Simulation summary

At the r²SCAN+rVV10 level, the etch step (*Ge)(*Si)SiF2 + HF(g) → (*Si)SiF3 + *GeH (HF breaking the Si-Ge back bond; once the site has reacted with 1 F2; Ge in place of one of the site's Si neighbours) on Si(100)-(2×1) surface with every surface dimer terminated by one F per atom (1.18 nm² supercell) shows a r(Si-F) at the TS, bond formed of 1.81 Å, a r(Ge-H) at the TS, bond formed of 1.89 Å, a F-H separation at the saddle point (bond broken in the reaction) of 1.09 Å, a Si-Ge separation at the saddle point (bond broken in the reaction) of 2.87 Å and an ω_imag at the TS, lower bound on its absolute value of 563 cm⁻¹.

According to HSEsol, Sn replacing Ga next to Zn on the Ga site in InGaZnO₄ in P2/m (cation-ordered phase, lowest-total-energy configuration at each defect charge) (remark: not checked against measurements) has a relaxation volume ΔV_rel of the 0 charge state of 9.6 Å3, a slope of the defect formation energy versus biaxial strain in the (001) plane (tensile positive) for charge state 0 of -78 meV/% and a formation energy change per unit tensile strain under [100] uniaxial stress, defect charge 0 of -14 meV/%.